Fr2SrV4O12 (P4/mmm, tetragonal) (at a temperature of 300 K) was studied in r2SCAN+U, where its lattice thermal conductivity (a) equals 1.2 W/(m K), its lattice thermal conductivity (b) equals 1.2 W/(m K) and its lattice thermal conductivity (c) equals 1.5 W/(m K). NaCuC2 (P4/mmm, tetragonal) (at a temperature of 300 K) was studied in r2SCAN, where its lattice thermal conductivity equals 17 W/(m K), its isotopically pure lattice thermal conductivity equals 17 W/(m K), its lattice thermal conductivity in 100 nm grains equals 13 W/(m K), its lattice thermal diffusivity equals 8.8 mm²/s and its heat capacity weighted anharmonic linewidth percent of frequency equals 2.7. Ge3N4 (I-43d, cubic) (at a temperature of 300 K) was studied in r2SCAN, where its lattice thermal conductivity equals 83 W/(m K), its lattice thermal conductivity in 100 nm grains equals 31 W/(m K) and its lattice thermal diffusivity equals 34 mm²/s. beta-MgMoO4 (at a temperature of 300 K) was studied in r2SCAN, where its lattice thermal conductivity (a) equals 2.4 W/(m K), its lattice thermal conductivity (b) equals 2.0 W/(m K) and its lattice thermal conductivity (c) equals 2.3 W/(m K). Within r2SCAN, CoCN2 (P6_3/mmc, hexagonal) (at a temperature of 300 K) is found to have a lattice thermal conductivity of 9.8 W/(m K), an isotopically pure lattice thermal conductivity of 9.8 W/(m K), a lattice thermal conductivity in 100 nm grains of 7.3 W/(m K), a lattice thermal diffusivity of 3.6 mm²/s, an isochoric heat capacity of 2.76 MJ/(m³ K) and a heat capacity weighted anharmonic linewidth percent of frequency of 2.6. YP3O9 (C222_1, orthorhombic) (at a temperature of 300 K) was studied in r2SCAN, where its lattice thermal conductivity (a) equals 1.6 W/(m K), its lattice thermal conductivity (b) equals 2.3 W/(m K) and its lattice thermal conductivity (c) equals 1.9 W/(m K). AgPd(SO4)2 (C2/m, monoclinic) (at a temperature of 300 K) was studied in r2SCAN, where its lattice thermal conductivity equals 1.8 W/(m K), its isotopically pure lattice thermal conductivity equals 1.8 W/(m K), its lattice thermal conductivity in 100 nm grains equals 1.6 W/(m K), its lattice thermal diffusivity equals 0.83 mm²/s and its heat capacity weighted anharmonic linewidth percent of frequency equals 4.0. Within r2SCAN, BiP3O9 (P2_1/c, monoclinic) (at a temperature of 600 K) is found to have a lattice thermal conductivity (b) of 1.4 W/(m K). Within r2SCAN, NaBaBO3 (C2/m, monoclinic) (at a temperature of 300 K) is found to have a lattice thermal conductivity (a) of 2.2 W/(m K) and a lattice thermal conductivity (c) of 1.8 W/(m K). Within r2SCAN, BaPdO3 (P6_3cm, hexagonal) (at a temperature of 300 K) is found to have a lattice thermal conductivity (a) of 2.3 W/(m K), a lattice thermal conductivity (b) of 2.3 W/(m K) and a lattice thermal conductivity (c) of 28 W/(m K). Within r2SCAN, Si (Ia-3, cubic) (at a temperature of 600 K) (remark: metallic, and in good metals electrons carry most of the heat; the lattice part leaves out scattering by electrons, so may be too high) is found to have a lattice thermal conductivity of 16 W/(m K), a lattice thermal conductivity in 100 nm grains of 8.6 W/(m K), a lattice thermal diffusivity of 7.3 mm²/s and a tunnelling percent of conductivity of 2. Within r2SCAN, Ca6Co(CN2)2N3 (P21212) (at 600 K) is found to have a lattice thermal conductivity of 2.1 W/(m K), an isotopically pure lattice thermal conductivity of 2.1 W/(m K), a lattice thermal conductivity in 100 nm grains of 2.0 W/(m K) and a lattice thermal diffusivity of 0.82 mm²/s. Within r2SCAN+U, ZnNiP4O12 (C2/c, monoclinic) (at a temperature of 600 K) is found to have a lattice thermal conductivity (a) of 1.4 W/(m K), a lattice thermal conductivity (b) of 1.7 W/(m K) and a lattice thermal conductivity (c) of 1.4 W/(m K). Within r2SCAN, kieserite (MgSO4·H2O) (at a temperature of 300 K) is found to have a lattice thermal conductivity of 5.3 W/(m K), an isotopically pure lattice thermal conductivity of 5.3 W/(m K), a lattice thermal conductivity in 100 nm grains of 4.3 W/(m K), a lattice thermal diffusivity of 2.3 mm²/s and a heat capacity weighted anharmonic linewidth percent of frequency of 1.8. Within r2SCAN, CuHPO4 (R-3) (at 300 K) is found to have a lattice thermal conductivity of 3.2 W/(m K), an isotopically pure lattice thermal conductivity of 3.2 W/(m K), a lattice thermal diffusivity of 1.5 mm²/s and a heat capacity weighted anharmonic linewidth percent of frequency of 1.7. Within r2SCAN, Na3Sc(BO3)2 (P2_1/c, monoclinic) (at a temperature of 300 K) is found to have a lattice thermal conductivity (c) of 1.1 W/(m K).